Calculated properties

When Bi incorporated on the Ga sublattice (Bi_Ga) in Ti2GaN MAX phase (1 in 8) is calculated with r²SCAN, the unit-cell parameter a is 3.012 angstrom, the length of lattice vector c is 13.38 angstrom, the ⟨d_NN⟩ (dopant site, 12-fold coordination) is 2.931 angstrom and the ΔV_atom/V_atom is 1.992 %.
We ran HSE06+D3 on Zr2Sn2S7Se in Pm and found that its unit-cell parameter a is 6.100 angstrom, its lattice parameter b is 7.319 angstrom, its length of lattice vector c is 6.440 angstrom, its volumetric mass density is 4.179 g/cm^3, its avg. NN distance r_NN is 2.548 angstrom and its ∠(a, c) of the conventional cell is 91.74 °.